| formula | symmetry | functional | result |
|---|---|---|---|
| MgTe<sub>2</sub>O<sub>5</sub> | Pbcn | r2SCANh | theoretical E<sub>g</sub> (direct) 3.38 eV; theoretical band gap with SOC 3.33 eV; ρ<sub>calc</sub> 5.15 g cm⁻³; energy above the convex hull of competing phases 12 meV/atom |
| Ga<sub>2</sub>SiTe | I-42d | r2SCAN | BTE-calculated LTC along the a axis at 300 K using r2SCAN 12.30 W/(m K); phonon thermal conductivity along b at 300 K from r²SCAN Boltzmann transport calculations 12.30 W/(m K); c-axis lattice thermal conductivity at 300 K from the Boltzmann transport equation with r2SCAN 10.91 W/(m K); phonon mean free path at which the normalized cumulative κ<sub>L</sub> reaches 0.5 (BTE with r2SCAN, T = 300 K) 155.9 nm; average lattice thermal conductivity κ<sub>L</sub> at 300 K without isotope scattering (Boltzmann transport equation, r2SCAN) 12.23 W/(m K); fractional four-phonon contribution to the inverse lifetime of heat-carrying phonons at 300 K from Boltzmann transport theory at the r2SCAN level 9.3 % |